Simulation summary

Q: What does SCAN give for monoclinic indium gallium phosphide In3Ga2P5 (C2, No. 5) (remark: doubtful: it includes the strain energy of another functional's geometry)?
A: The heat of formation is -0.37 eV/atom.

Q: What does PBEsol give for orthorhombic tungsten ruthenium iridium oxide WRuIr2O8 (Cmm2, No. 35)?
A: The heat of formation is -1.24 eV/atom.

Q: What does LDA give for Ga4NAs3 (Pmm2) (remark: doubtful: it includes the strain energy of another functional's geometry)?
A: The heat of formation is -0.32 eV/atom.

Q: What does PBEsol give for orthorhombic Ga4Al3P2As5 (Imm2, No. 44)?
A: The heat of formation is -0.38 eV/atom.

Task: estimate the TM result for rhombohedral barium copper germanide BaCuGe2 (R-3m, No. 166) (remark: doubtful: it includes the strain energy of another functional's geometry).
Answer: heat of formation -0.39 eV/atom

Q: What does HSE06 give for Sr2CaMgCl8 (Cmmm)?
A: The heat of formation is -2.41 eV/atom.

Q: What does RPA@r²SCAN give for InAlB2N4 (I-42m)?
A: The heat of formation is -0.50 eV/atom.

Q: What does HSE06 give for rhombohedral strontium nickel silver silicide SrNiAgSi (R3m, No. 160) (remark: doubtful: it includes the strain energy of another functional's geometry)?
A: The heat of formation is -0.25 eV/atom.